formula & space group & system & theory & remark & result \\
\hline
BGaP$_{2}$ & P3m1 & +3% biaxial strain parallel to (0001) & PBEsol & - & V/N 16.4 Å3/atom \\
BiLi$_{2}$Te$_{4}$Y & P2/m & - & PBEsol & without LO-TO splitting & ω$_{max}$(Γ) 218 cm⁻¹ \\
Au$_{4}$Ti & I4/m & - & WC & - & electronic density of states near the Fermi level (within about 0.2 eV) 0.703 states/eV per atom \\
Ag10InSn & C2/m & +1.5% biaxial strain in the (001) plane & r2SCAN & - & longest Sn bond length in the first coordination shell 3.046 Å; relative change in the (001) interplanar spacing -2.596 % \\
ReMo2Mn & F-43m & - & MACE-MPA-0 (machine-learned potential) & not the ground state & V/N 14.7 Å3/atom \\
FrTl2NbSeS3 & Cm & - & HSE06 & doubtful: it includes the strain energy of another functional's geometry & ΔH$_{mix}$ relative to FrTl$_{2}$NbS$_{4}$ (I$\bar{4}$2m) and FrTl$_{2}$NbSe$_{4}$ (I$\bar{4}$2m) -10.49 meV/atom \\
AuLaS$_{2}$ & R$\bar{3}$m & - & SCAN & doubtful: it includes the strain energy of another functional's geometry & formation energy per atom -1.55 eV/atom \\
GdNaSe$_{2}$ & R$\bar{3}$m & -1.6% biaxial strain parallel to (0001) & PET-OMat-S (machine-learned potential) & - & minimum optical phonon frequency ω$_{min}$ at the Γ point (imaginary modes negative) 105.2 cm⁻¹ \\
ordered Si$_{0.5}$Sn$_{0.5}$ & Pmm2 & - & r2SCAN & - & V/N 27.1 Å3/atom \\
SrCa3S4 & R-3m & - & PBEsol & - & electron band mass 0.40 m0 \\
AuTa & Cmcm & in the unit cell of TaPt & HSE12s & - & calculated VBM–CBM gap 0.00 eV \\
ordered Sn$_{0.625}$Si$_{0.375}$ & Cm & - & WC & - & V/N 29.3 Å3/atom \\
As$_{2}$Cd & I4$_{1}$22 & +0.8% strain applied along the [001] axis & PBEsol & - & V/N 24.6 Å3/atom \\
Ba3S2Se & P-3m1 & on the lattice of Pb3S2Se & HISS+SOC & - & calculated E$_{g}$^dir 2.509 eV \\
Ba$_{2}$CeO$_{6}$Ru & Fm$\bar{3}$m & - & PBEsol & - & formation energy per atom -2.57 eV/atom \\
Nb3VO10 & Pm & - & MACE-MPA-0+D3(BJ) (machine-learned potential) & - & highest Γ-point phonon frequency of the simulation cell 914.2 cm⁻¹ \\
BaSrCa2O4 & Cmmm & - & r2SCAN & doubtful & electron band mass 0.57 m0 \\
SrOF & C2/m & - & PBEsol & - & G$_{Hill}$ 34.51 GPa; polycrystalline Young's modulus (Hill) 90.07 GPa; polycrystalline Poisson's ratio ν (Hill average) 0.305; speed of sound (longitudinal, polycrystalline) 5.284 km s⁻¹; isotropic aggregate V$_{S}$ 2.798 km s⁻¹ \\
AlCaGa$_{3}$O$_{7}$ & P1 & - & HSE06 & - & minimum optical phonon frequency ω$_{min}$ at the Γ point (imaginary modes negative) 91.35 cm⁻¹ \\
stannite-type Cu2HgSnTe4 & - & - & r2SCAN+D3(BJ)-ATM & - & V/N 29.8 Å3/atom \\
GaSiTi & Cmcm & under 9 GPa pressure & r2SCAN & - & longest Ga bond length in the first coordination shell 3.059 Å; relative volume change -6.167 % \\
B$_{2}$CdO$_{6}$Ti & R$\bar{3}$ & - & HSE06 & - & formation energy per atom -2.47 eV/atom \\
Ag4ZrTe3S & Cm & on the lattice of Ag4TiTe3S & mTASK & - & calculated VBM–CBM gap 2.27 eV \\
AsBe$_{2}$Li$_{2}$P & P$\bar{6}$m2 & - & r2SCAN & - & direction-averaged lattice contribution to the thermal conductivity at room temperature 4.375 W/m-K; κ$_{L}$ (⊥ c, 300 K) 6.078 W/m-K; lattice thermal conductivity parallel to c (300 K) 0.971 W/m-K; isotopically pure lattice thermal conductivity κ$_{pure}$ at room temperature, averaged over x, y and z 4.402 W/m-K \\
LaNiPtZn & R3m & - & r2SCAN & - & V/N 19.6 Å3/atom \\
As$_{2}$MoTa & Imm2 & -2% biaxial strain parallel to (100) & r2SCAN & - & unit cell dimension a 3.434 Å; b-axis length 3.360 Å; lattice parameter c 11.35 Å; density ρ 10.82 g/cc; mean nearest-neighbour (NN) spacing 2.565 Å; shortest bond length from As to its first coordination sphere 2.559 Å \\
BrH$_{2}$La & R$\bar{3}$m & - & HSE06+D3 & - & density ρ 4.902 g/cc; mean nearest-neighbour (NN) spacing 2.523 Å; unit cell dimension a 4.020 Å; average first-shell bond length around the H site 2.492 Å \\
HgKNaTe$_{2}$ & I$\bar{4}$m2 & - & MS2 & - & formation energy per atom -0.72 eV/atom \\
Ag$_{3}$Se$_{4}$V & P$\bar{4}$3m & - & AM05 & doubtful & electron band mass 3.39 m0 \\
Ag$_{4}$InSe$_{8}$Y$_{3}$ & C2/m & - & PBEsol & - & hole effective mass m$_{h}$* harmonically averaged over directions 0.406 m0 \\
MoN & P6$_{3}$/mmc & +2.4% biaxial strain parallel to (10$\bar{1}$0) & PET-OMAD-S (machine-learned potential) & - & E$_{strained}$ − E$_{unstrained}$ 22.93 meV/atom; mean in-plane stress (negative in compression) 15.41 GPa \\
Ca2SnS3 & P-3m1 & - & MACE-MPA-0 (machine-learned potential) & without LO-TO splitting & ω$_{max}$(Γ) 295 cm⁻¹ \\